{"compound": "Ir6Ti2B", "space_group": "Fm-3m, no. 225", "method": "r²SCAN", "bulk elastic modulus [GPa]": 309}
{"compound": "Cu4La2AsP3", "space_group": "P-4m2, no. 115", "method": "r²SCAN", "bulk elastic modulus [GPa]": 108}
{"compound": "Mg2Nd", "space_group": "Fd-3m, no. 227", "method": "r²SCAN", "bulk elastic modulus [GPa]": 40}
{"compound": "AgAsS", "space_group": "Pnma, no. 62", "method": "r²SCAN", "bulk elastic modulus [GPa]": 53}
{"compound": "TiHf2Te4", "space_group": "C2/m, no. 12", "method": "r2SCAN+rVV10", "bulk elastic modulus [GPa]": 59}
{"compound": "PtPdRhTi", "space_group": "Pmmm, no. 47", "method": "r²SCAN", "bulk elastic modulus [GPa]": 237}
{"compound": "ZrSc2Y", "space_group": "C2/m, no. 12", "method": "r²SCAN", "bulk elastic modulus [GPa]": 53}
{"compound": "Ga3K", "space_group": "I-4m2, no. 119", "method": "r²SCAN", "bulk elastic modulus [GPa]": 39}
{"compound": "Pt7Pd2Ba3", "space_group": "R-3m, no. 166", "method": "r²SCAN", "bulk elastic modulus [GPa]": 128}
{"compound": "Ga2Pd4Ca3", "space_group": "C2/m, no. 12", "method": "r²SCAN", "bulk elastic modulus [GPa]": 71}
{"compound": "In2Ca", "space_group": "P6_3/mmc, no. 194", "method": "r²SCAN", "bulk elastic modulus [GPa]": 46}
{"compound": "CoP2O7", "space_group": "P-1, no. 2", "method": "r2SCAN+U", "bulk elastic modulus [GPa]": 80}
{"compound": "FrGa3", "space_group": "I-4m2", "method": "r²SCAN", "bulk elastic modulus [GPa]": 34}
{"compound": "CuSe", "space_group": "F-43m, no. 216", "method": "r²SCAN", "bulk elastic modulus [GPa]": 78}
{"compound": "CaPd12Bi3", "space_group": "P4/mmm", "method": "r²SCAN", "bulk elastic modulus [GPa]": 133}
{"compound": "SnAu6Cu2", "space_group": "C2/m, no. 12", "method": "r²SCAN", "bulk elastic modulus [GPa]": 109}
{"compound": "ZnCoMg", "space_group": "Imma, no. 74", "method": "r²SCAN", "bulk elastic modulus [GPa]": 96}
{"compound": "ZrUCsTe5", "space_group": "Pmma, no. 51", "method": "r2SCAN+rVV10", "bulk elastic modulus [GPa]": 25}
{"compound": "Nb4AlTe8", "space_group": "R3m, no. 160", "method": "r2SCAN+rVV10", "bulk elastic modulus [GPa]": 62}
{"compound": "MnNbTi2", "space_group": "P4/mmm, no. 123", "method": "r²SCAN", "bulk elastic modulus [GPa]": 158}
{"compound": "EuClF", "space_group": "P4/nmm, no. 129", "method": "r²SCAN", "bulk elastic modulus [GPa]": 56}
{"compound": "PdRh2V", "space_group": "P4/mmm, no. 123", "method": "r²SCAN", "bulk elastic modulus [GPa]": 238}
{"compound": "VPdF6", "space_group": "P-1, no. 2", "method": "r2SCAN+U", "bulk elastic modulus [GPa]": 30}
{"compound": "GaNi6Co", "space_group": "P4/mmm, no. 123", "method": "r²SCAN", "bulk elastic modulus [GPa]": 209}
{"compound": "BiGd3O7", "space_group": "P-1, no. 2", "method": "r²SCAN", "bulk elastic modulus [GPa]": 147}
{"compound": "ordered Sn0.25Ge0.25Si0.5", "space_group": "I-42d, no. 122", "method": "r²SCAN", "bulk elastic modulus [GPa]": 73}
{"compound": "Pd2Sr3Sb3", "space_group": "Cmcm, no. 63", "method": "r2SCAN+rVV10", "bulk elastic modulus [GPa]": 60}
{"compound": "Ir2Ti2Ca", "space_group": "I4/mmm, no. 139", "method": "r²SCAN", "bulk elastic modulus [GPa]": 137}
{"compound": "Ba3AlSb3", "space_group": "Cmce", "method": "r2SCAN+rVV10", "bulk elastic modulus [GPa]": 34}
{"compound": "NbZr4C4", "space_group": "I4/m, no. 87", "method": "r²SCAN", "bulk elastic modulus [GPa]": 198}
{"compound": "YCaSeS", "space_group": "R3m, no. 160", "method": "r²SCAN", "bulk elastic modulus [GPa]": 72}
{"compound": "WFe2Pt9", "space_group": "P4/mmm", "method": "r²SCAN", "bulk elastic modulus [GPa]": 256}